Calculated properties

When Hf3Mo3As2P (P-62m) is calculated with r²SCAN, the absorption of a small sphere in water (400 to 700 nm) is 6.9 μm²/μm³ and the absorption of a small sphere in water (700 to 1350 nm) is 3.9 μm²/μm³.
We ran r²SCAN on MnPt6Ag (P4/mmm) and found that its resistivity times mean free path along worst axis is 11.6 ×10⁻¹⁶ Ω m².